Q: What does r²SCAN give for Hf5MoN6 [C2/m]?
A: The interband part of Im ε(ω) at a photon energy of 3 eV is 6.3 and the interband part of Im ε(ω) at a photon energy of 5 eV is 3.8.